Computed values

At the PET-MAD-S 1.6 (machine-learned potential) level, the point defect Sr_Sc in ScCuZrSe4 (space group Imma) (site fraction 1/4) shows an energy of substitution of 1.06 eV.

At the r2SCAN level, Mo3C2Si (space group P63/mmc) shows a density of states within about 0.4 eV of the Fermi energy of 0.648 states/eV per atom.

According to PBEsol+DMFT, the point defect V_Mn^{0} in HfNbMnCo (space group F-43m) (cell size N_atoms = 32) has a largest screened d-shell local moment in the paramagnetic phase of 0.850 Bohr magnetons and a maximum equal-time d-shell moment of 1.851 Bohr magnetons.

According to r2SCAN, the point defect P_Sb in CoZnSb (space group F-43m) (site fraction 1/8) has a lattice parameter along the a axis of 5.795 Å, an average nearest-neighbor distance at the 4-coordinate dopant site of 2.276 Å and a ΔV_atom/V_atom of -2.607 %.

At the DD-r2SCANH level, CaAl2O4 (monocalcium aluminate) (space group P21/m) shows a 50th-percentile optical transition energy of 16.10 eV.

At the PBEsol level, the LaMnRuP2 (100) surface (space group I-4m2) (d_slab = 4.0 Å) shows a γ_surf of 1.89 J/m².

According to r2SCAN+rVV10, the ZrNi3Ge2 (10-10) surface (space group P63/mmc) (d_slab = 3.4 Å) has a work function φ of 4.56 eV.

According to optB88-vdW, the point defect V_C^{0} (next to 1 Nb, 1 Ta and 4 Ti) in Ti2TaNbC4 (space group I4/mmm) (cell size N_atoms = 32) has a density of states within about 0.4 eV of the Fermi energy of 0.322 states/eV per atom.